Computed values

| Compound | Functional | Remark | E$_f$ [eV atom⁻¹] |
|---|---|---|---|
| LiMgPdSn-type TiFeCoSn | r2SCAN meta-GGA | doubtful | -0.20 |